With optB88-vdW, we obtain for Li₂Ga₂Se₃Te in C2 a computed band gap of 1.92 eV. With DFT-PBEsol, we obtain for the lead magnesium tin telluride PbMgSnTe₃ in Imm2 a cell volume per atom of 30.3 Å³/atom.